DFT results

When a near-interface Si dangling bond backed by three C, Al2O3 on 4H-SiC(0001) (0.9 Å into the 4H-SiC from interface 1, the Si face, (0001), of 4H-SiC against Al2O3, total charge +1, reaction: Si-H → bare Si + H in a nearby bond) is calculated with HISS (remark: one path at one site in one model; the same calculation in HSE06 missed its lab check), the energy of the transition state relative to the neutral passivated site alone and a hole at the valence edge of 4H-SiC is 1.89 eV.